Task: estimate the r2SCAN meta-GGA result for Ni3IrZn4 [Pmmm].
Answer: minimum Ni–Zn interatomic distance 2.44 Å and minimum Ir–Zn interatomic distance 2.52 Å

Task: estimate the r2SCAN+rVV10 result for the lithium calcium iodide Li6CaI8 [Fm-3m].
Answer: average volume per atom 29.2 Å3/atom